## LaS2 (space group Pnma), Se substituting for S (site 2 of 3), 1 in 32
GW (G₀W₀@r²SCAN) results
calculated largest energy gap near the Fermi level: 1.143 eV
calculated energy separation between the highest filled and lowest empty states: 1.143 eV

## Y6Ga2SeS11 (space group Cm)
r2SCAN meta-GGA results
remark: doubtful
reciprocal of the direction-averaged inverse hole effective mass: 0.607 m_0

## ZrY5Sb6 (space group C2/m)
r2SCAN meta-GGA results
E_form: -1.30 eV atom⁻¹

## Sr2Zr3O8 (space group C2/m), Sc substituting for Zr (site 2 of 2), 1 in 6
SCAN0 results
cell spin magnetic moment: 1 μB
highest spin moment of any atom: 0.280 μB

## Al4In2N3P3 (space group P1), substitutional tin impurity at the indium site (Sn_In) (site 1 of 2), 1 in 4
HSE06 hybrid DFT results
energy of substitution: 0.67 eV

## Ni7Co4Fe (001) surface (space group P-1), 6.0 Å film
HSE06 hybrid DFT results
net magnetization: 1.40 μB per atom

## Mg2Hf2SbAs (space group Cmcm)
r2SCAN meta-GGA results
volume: 21.6 Å3/atom

## Mo2CaO4 (space group Cmcm), neutral calcium vacancy defect (v_Ca), 42-atom cell
PBEsol+DMFT results
largest long-lived d-shell local moment in the paramagnetic state: 0.844 μB
maximum instantaneous local moment of a d shell: 1.862 μB